Simulation summary

CoZr6As2 [P-62m] by DFT (r2SCAN) => number of 4d electrons per zirconium atom in filled states 3.1, occupied Zr 4d band center relative to the Fermi level -1.77 eV, number of 3d electrons per cobalt atom in filled states 7.8, occupied Co 3d band center relative to the Fermi level -2.01 eV, number of 4s electrons per arsenic atom in filled states 1.5, occupied As 4s band center relative to the Fermi level -11.63 eV
Sn12MgLa4 [Im-3m] by DFT (r2SCAN) => C11 79.8 GPa, C12 46.6 GPa, C44 24.2 GPa
RuCr8 [I4/mmm] by DFT (r2SCAN) => E_f 0.0 eV per atom
InPt2Mg2 [C2/c] by DFT (r2SCAN) => shortest Pt–Pt distance 2.60 angstrom, distance between the nearest platinum and indium atoms 2.65 angstrom, distance between the nearest magnesium and platinum atoms 2.69 angstrom
C10H8I2N2Zn [C2/c] by r2SCAN+rVV10 => electron DOS effective mass 5.3 m0, effective conduction band density of states (300 K) 3.1e+20 cm^-3, energy separation between the two lowest conduction bands 0.00 eV, effective mass of holes 9.7 m0, hole DOS mass m_dh 6.0 m0, valence-band effective DOS at room temperature 3.7e+20 cm^-3
NpMg2Na3Se6 [C2/m] by hybrid DFT (HSE06) => calculated band gap 1.2 eV
YbPtSb [F-43m], 121Sb Mössbauer spectrum by DFT (r2SCAN) => Sb Mössbauer isomer shift with respect to InSb 1.22 mm/s, Sb quadrupole coupling constant 0.04 mm/s, V_zz at the Sb nucleus -0.091 ×10²¹ V/m², EFG asymmetry parameter η at the Sb site 0.00
MoZnRa2O6 [Fm-3m] by DFT (r2SCAN) => C11 160 GPa, C12 120 GPa, C44 89.4 GPa